Simulation summary

substitutional Ga at the Σ9 (221)[1-10] symmetric tilt grain boundary of fcc Ag, one Ga atom per 0.51 nm² of boundary, pulled along its normal at 0 K with the lateral lattice held, 80-site bicrystal 5.8 Å across at its narrowest with boundaries 14 Å apart | r²SCAN (remark: not checked against measurements; a rearranged structure's, as it gave way in part first, so it may depend much on the loading steps; usually a few % past an instability) | ideal tensile strength (maximum normal stress) 8.6 GPa
zinc-blende Si<sub>0.5</sub>Ge<sub>0.5</sub>, Mn atom occupying a Si lattice site (Mn<sub>Si</sub>), an ordered alloy, charge +1, spin 1, about Td symmetry, nucleus: Si with 4 Ge at 2.40 Å, 6.8 Å from the atom with the most spin, mean of 12 alike | DD-PBE0 on HSE06 geometries (remark: may be spin-contaminated) | ∫(ρ↑ − ρ↓) dV over the atom's Voronoi cell -0.002 electrons
Ruddlesden-Popper Sr5Ti4O13 with 1 Al for Ti and 1 Nb for Ti in 2 formula units, lowest arrangement found, stress-free, space group C2, the ideal Ruddlesden-Popper cell's axes a ≤ b | PBEsol on r2SCAN+rVV10 geometries (remark: not checked against measurements) | average Born effective charge of Sr along the a axis 2.49 e | ⟨Z*<sub>bb</sub>⟩ of Sr 2.49 e | site-averaged BEC of Sr along c 2.64 e | average Born effective charge of Ti along the a axis 7.12 e | ⟨Z*<sub>bb</sub>⟩ of Ti 7.12 e | site-averaged BEC of Ti along c 5.84 e
aqueous-phase ligand exchange [VO(H<sub>2</sub>O)<sub>5</sub>]²⁺ + H<sub>2</sub>PO<sub>4</sub>⁻ → [VO(H<sub>2</sub>PO<sub>4</sub>)(H<sub>2</sub>O)<sub>4</sub>]⁺ + H<sub>2</sub>O, ligand, in any protonation state: phosphate | r2SCAN-D4/SMD//B3LYP-D4 with 12 explicit outer waters (remark: the same calculation in ωB97M-V/SMD missed its lab check; the method's mean absolute error on like measurements is 2.9 log units; a structure keeps a stray imaginary mode) | log₁₀ K<sub>bind</sub> (25 °C) 1.9
formation of Ir(CH<sub>2</sub>CHCH<sub>2</sub>)<sub>2</sub>* and CH<sub>2</sub>CHCH<sub>2</sub>* from Ir(CH<sub>2</sub>CHCH<sub>2</sub>)<sub>3</sub>* on iridium (111) precovered with CH<sub>3</sub>C at an areal density of 3.7 × 10¹⁴ cm⁻², 1.61 nm² cell | RPBE//rev-vdW-DF2 (remark: it binds differently on the clean surface; the clean surface's cell may differ in width; the clean surface's value is doubtful) | TS energy shift, covered minus clean surface, gas-referenced 1.22 eV
reaction Co(iPr-dad)2* → Co(CH3CH(CH3)NCHCNCH(CH3)CH3)(iPr-dad)* + H* on Co/Si-terminated CoSi(100) precovered with 5.1 Cl per nm², 1.56 nm² cell, iPr-dad: 1,4-diisopropyl-1,4-diazabutadiene | RPBE//rev-vdW-DF2 (remark: the barrier may be far too high, as the path may not begin at the reactant's lowest pose; the reactant is unbound in this method, so this means little) | activation energy from the adsorbed reactant 1.60 eV
hafnon (hafnium silicate), vacancy-F pair (v<sub>Hf</sub>–F<sub>O</sub>), charge -1, C1 symmetry, local vibrational mode: the 2nd highest of 3 found about its light atoms, mainly a stretch of Si-O, in a phonon gap | r²SCAN (remark: its lab check passed, but had no case like this) | mode frequency (harmonic) 770 cm-1 | harmonic vibrational frequency with ¹⁸O substituted for ¹⁶O at the defect O atom 744 cm-1 | harmonic frequency with one ²⁸Si atom 1.71 Å from the defect's O replaced by ³⁰Si 763 cm-1
ordered Ga<sub>0.5</sub>Al<sub>0.5</sub>Sb (No. 115), W atom occupying a Ga lattice site (W<sub>Ga</sub>), an ordered alloy | DD-RSH-CAM | highest stable charge state 1 e | lowest stable defect charge state -1 e
PZT 50/50 (Pb<sub>2</sub>ZrTiO<sub>6</sub>) (No. 160), Pd atom occupying a Ti lattice site (Pd<sub>Ti</sub>), in the growth that favours it most, with chemical potentials relative to the elements of -0.15 eV for Pd and -8.05 eV for Ti | r2SCAN with HSE06 band edges (remark: the defect may not keep this charge in a larger cell; not checked against measurements) | defect formation energy ΔH<sub>D</sub>,q (q = +2, E<sub>F</sub> = E<sub>V</sub>) 1.32 eV | defect formation energy ΔH<sub>D</sub>,q (q = +1, E<sub>F</sub> = E<sub>V</sub>) 1.19 eV
a-InGaZnO (In:Ga:Zn = 2:1:3), O atom (neighbours Zn at 1.91 Å (which has 4 O), Zn at 1.93 Å (4 O), Zn at 1.96 Å (4 O); 3.11 Å from the defect) at an O vacancy (charge +2; the missing O was bonded to 2 In and 2 Zn; nearest metals Zn at 1.8 Å, In at 2.6 Å, Zn at 2.6 Å, In at 2.7 Å and In at 3.4 Å) | HSE06 ΔSCF on r2SCAN geometries (remark: not checked against measurements; a learned potential made the glass; includes a lasting rearrangement of the glass; without the cell's charged background, about 0.2 eV higher per unit of positive charge) | ΔE<sub>B</sub>(O 1s) with respect to the pristine-film O average -0.62 eV
amorphous gallium-zinc oxide (1:2 Ga:Zn), Ga atom (bonded to 4 O; 3.45 Å from the defect) at an O vacancy holding two H (charge +2; as one H on metal and a hydroxyl; the missing O was bonded to 1 Ga and 3 Zn; nearest metals Ga at 1.7 Å, Zn at 2.1 Å, Zn at 2.3 Å, Zn at 2.9 Å and Ga at 3.4 Å) | LAK on r2SCAN geometries (remark: such values missed their lab check; a learned potential made the glass) | ⁷¹Ga NMR quadrupolar coupling parameter C_Q 16.0 MHz
reaction Al(acac)(CH3)* → Al(acac)* + CH3* on Al/Ru-terminated RuAl(110), acac: acetylacetonate | rev-vdW-DF2 (remark: this method missed its lab check) | activation energy from the adsorbed reactant 0.50 eV